Compound & Space group & Case & Method & VBM depth below vacuum [eV] \\
\hline
zinc blende SnC & F$\bar{4}$3m, No. 216 & (1 1 0) slab, 5.3 Å layer with hydrogen surface passivation & DFT (PBEsol) & 4.68 \\